Crystal  Symmetry  System  Functional  Remark  Result  experimental value
ordered Si1.5Ge1.5N4  Pm  +2.4% equibiaxial strain in (001)  PBE  -  cell parameter a 8.057 angstrom; b-axis length 3.086 angstrom; c-axis lattice parameter 7.841 angstrom; ρ 4.106 g/cm³; mean distance to the closest neighbouring atom 1.784 angstrom; shortest Si nearest-neighbour distance 1.739 angstrom  -
W2MoReS8  Pmm2  -  GFN1-xTB (tight binding)  doubtful: it relaxed to a cell whose proportions differ from the given one's by over 8%; without LO-TO splitting  top zone-centre optical mode 439 cm-1  -
AlB2-type titanium diboride  -  -  RPBE  -  mean density of states in a window of roughly ±0.2 eV centred on EF 0.127 states/eV per atom  -
ordered Zr0.25Hf0.75O2  Immm  -  SevenNet-0 (machine-learned potential)  -  G_Hill 90.10 GPa; Young's modulus (Voigt–Reuss–Hill average) 233.8 GPa; Poisson's ratio (Voigt–Reuss–Hill average) 0.297; polycrystalline longitudinal sound velocity 6.205 km/s; isotropic aggregate VS 3.332 km/s; Debye temperature from elastic wave velocities 472.7 K  -
BiCrSnO5  C2/m  -  PBE+U  -  volume 15.6 Å³ per atom  -
Na2FeP2O7  P-421m  -  PBE+U  -  volume 13.7 Å³ per atom  -
lanthanum hexaboride (LaB6)  Pm-3m  -  LDA  -  B0 185 GPa  bulk modulus 164 GPa (CaB6 type)
ordered Sn0.5Ge0.5Te  C2/m  C2/m-type ordering  MACE-MPA-0 (machine-learned potential)  -  energy relative to the ordered C2 structure 5.140 meV/atom  -